With r2SCAN+rVV10, we obtain for CsMgAs (space group P4/nmm) a density of 4.25 g/cc, an E_compound − E_competing phases of -153 meV per atom and a cohesive energy E_c of 2.74 eV/atom.